Crystal & Space group & System & Functional & Remark & Result \\
\hline
Co & No. 194 & Cu substituting for Co at an ⟨a⟩-type edge dislocation on the prismatic plane, 1/3⟨11-20⟩(1-100) slip system, line direction ξ = [0001], 1 defect per 8.2 Å of line length & RPBE & the same calculation in r2SCAN missed its lab check in other metals & binding energy to the dislocation (positive = attractive) 0.34 eV \\
W & No. 229 & Ag solute substituting for W at the edge dislocation with Burgers vector 1/2⟨111⟩, slip vector 1/2⟨111⟩ on (110), line sense along ⟨112⟩, one defect per 7.7 Å of dislocation length & DFT-PBEsol & the same calculation in r2SCAN missed its lab check & binding energy to the dislocation (positive = attractive) 1.23 eV \\
GaN & No. 186 & Si_Ga at an (a+c)-type threading mixed dislocation, Burgers vector b = 1/3⟨11-23⟩, ξ ∥ [0001], glide plane (1-100), most stable core structure found, defect spacing of 10.4 Å along the dislocation line & DFT-r2SCAN & this method missed its lab check in Si; the core shifts or is rebuilt, so it depends on the defects' spacing; may not be converged with the cell's size & binding energy to the dislocation in charge state +1 (positive = attractive) 0.96 eV \\
Si & No. 227 & substitutional Au on the Si site at the interstitial-type Frank partial dislocation, Burgers vector 1/3⟨111⟩, line along ⟨110⟩, fault plane (111), core structure: 5/7 ring, with every atom fourfold, one defect per 15.4 Å of line & HSE06 on r2SCAN geometries & the same calculation in r2SCAN missed its lab check & dislocation binding energy for a Fermi level 0.19 eV above the valence band maximum, positive if attractive 1.72 eV; dislocation binding energy for a Fermi level 0.8 eV above the valence band maximum, positive if attractive 2.28 eV \\
AlN & No. 186 & In substituting for Al at an a-type threading edge dislocation (TED), Burgers vector 1/3⟨11-20⟩, line along [0001], glide plane (1-100), core structure: 4 ring, one defect per 10.0 Å of line & dielectric-dependent r2SCAN hybrid on r2SCAN geometries & the same calculation in r2SCAN missed its lab check in Si; the clean core has a lower form, which was corrected for & binding energy to the dislocation in charge state 0 (positive = attractive) 1.93 eV \\
Rh & No. 225 & In_Rh at the 60° 1/2⟨110⟩ dislocation, slip vector 1/2⟨110⟩ on (111), line sense along ⟨110⟩, one defect per 8.0 Å of dislocation length & DFT-PBEsol & the same calculation in r2SCAN missed its lab check in other metals & binding energy to the dislocation (positive = attractive) 0.71 eV \\
Ta & No. 229 & Mg solute substituting for Ta at the screw dislocation with Burgers vector 1/2⟨111⟩, slip vector 1/2⟨111⟩, line sense along ⟨111⟩, one defect per 8.5 Å of dislocation length & r2SCAN on PBEsol geometries & this method missed its lab check & binding energy to the dislocation (positive = attractive) 0.14 eV \\
Mo & No. 229 & Hf substituting for Mo at a ⟨100⟩ edge dislocation, b = ⟨100⟩, ξ ∥ ⟨011⟩, (011) glide plane, defect repeated periodically every 8.9 Å along the line & RPBE on PBEsol geometries & the same calculation in r2SCAN missed its lab check in other metals & binding energy to the dislocation (positive = attractive) 0.90 eV \\
Ge & No. 227 & interstitial fluorine atom at a 30° Shockley partial dislocation, Burgers vector 1/6⟨112⟩, line along ⟨110⟩, glide plane (111), core structure: glide set, with its core atoms paired along the line, one defect per 16.1 Å of line & HSE06 on r2SCAN geometries & the same calculation in r2SCAN missed its lab check in Si; an electronic state is unsure & dislocation binding energy for a Fermi level 0.11 eV above the valence band maximum, positive if attractive 0.75 eV; dislocation binding energy for a Fermi level 0.61 eV above the valence band maximum, positive if attractive 0.74 eV \\
Cu & No. 225 & Ga solute substituting for Cu at the edge dislocation with Burgers vector 1/2⟨110⟩, slip vector 1/2⟨110⟩ on (111), line sense along ⟨112⟩, one defect per 8.7 Å of dislocation length & r2SCAN on PBEsol geometries & this method missed its lab check & binding energy to the dislocation (positive = attractive) 0.12 eV \\
GaAs & No. 216 & C_Ga at the As core of the 90° Shockley partial dislocation, Burgers vector 1/6⟨112⟩, line along ⟨110⟩, glide plane (111), core structure: glide set, with the double-period reconstruction, one defect per 16.0 Å of line & dielectric-dependent r2SCAN hybrid on r2SCAN geometries & the same calculation in r2SCAN missed its lab check in Si; the core shifts or is rebuilt, so it depends on the defects' spacing; includes the potential of a charged line, which depends on the cell & E$_b$ to the dislocation (E$_b$ > 0 attractive), E$_F$ at midgap, q$_{core}$ = -1, q$_{bulk}$ = +1 0.85 eV \\
SiC & No. 186 & Na interstitial at the C-core 30° basal Shockley partial dislocation, 4H polytype, Burgers vector 1/3⟨1-100⟩, line along ⟨11-20⟩, glide plane (0001), core structure: glide set, with its core atoms paired along the line, one defect per 12.3 Å of line & HSE06 on r2SCAN geometries & the same calculation in r2SCAN missed its lab check in Si & binding energy to the dislocation in charge state +1 (positive = attractive) 3.17 eV \\